DFT results

Calculations on the (022̄1) surface of rhombohedral Ru₄AlGe₃ [R3] with r²SCAN yield a surface energy per unit area of 2.1 J/m^2.
Calculations on the (112̄0) surface of hexagonal TiS [P6̄m2] with r2SCAN+rVV10 yield a surface energy per unit area of 2.0 J/m^2.
Calculations on the (111) surface of monoclinic Ba₇Ir₆O₁₉ [C2/m] with r²SCAN yield a surface energy per unit area of 0.8 J/m^2.
Calculations on the (301) surface of tetragonal FeNi₄Pt₄ [I4/mmm] with r²SCAN yield a surface energy per unit area of 1.9 J/m^2.
Calculations on a Si dopant on a S site in monoclinic AgGaTeS [Cc] with the study of a defect (r2SCAN+rVV10, against HSE06's band edges) yield a defect formation energy E_f (EF at midgap, most favorable chemical potentials) of 2.53 eV.
Calculations on tetragonal Li₂SrP₂ [I4/mmm] with r²SCAN yield a Debye velocity vD of 4.34 km s⁻¹, a maximum speed of sound in any direction of 6.66 km s⁻¹, a minimum sound velocity over all directions of 3.52 km s⁻¹, a polycrystalline specific acoustic impedance ρv_L of 18.1 MRayl and a minimum lattice thermal conductivity at 300 K (Cahill model) of 0.97 W/mK.
Calculations on GeSiS3 [P21/c] with r2SCAN+rVV10 yield a calculated band gap of 2.3 eV.
Calculations on NaRh4As12 [Im-3] with r2SCAN+rVV10 yield a bulk modulus of 127 GPa.